We ran HSE06 on Ga2PAs [P21/m] and found that its shortest distance between two atoms is 2.321 Å.
We ran HSE06 on AlB5N6 [C2] and found that its shortest distance between two atoms is 1.561 Å.
We ran r2SCAN on LiAg3Ru2O6 [C2/m] and found that its shortest distance between two atoms is 1.994 Å.
We ran HSE06 on RhSbO4 [P21/c] and found that its shortest distance between two atoms is 1.949 Å.
When IrTi2Si2 [C2/m] is calculated with r2SCAN, the shortest distance between two atoms is 2.308 Å.
When Cd2Cs2SPo2 [C2/m] is calculated with HSE06, the shortest distance between two atoms is 2.504 Å.
When Al5Cu3 [C2/m] is calculated with r2SCAN, the shortest distance between two atoms is 2.565 Å.
When GaIn4PAs4 [Cm] is calculated with HSE06, the shortest distance between two atoms is 2.388 Å.
When Ni2Cu [C2/c] is calculated with r2SCAN, the shortest distance between two atoms is 2.449 Å.
We ran r2SCAN on CoTa2Si2 [C2/m] and found that its shortest distance between two atoms is 2.194 Å.
We ran PBEsol on Ga4AlN3P2 [C2] and found that its shortest distance between two atoms is 1.925 Å.
We ran r2SCAN on Ag3TeS3 [P21/m] and found that its shortest distance between two atoms is 2.445 Å.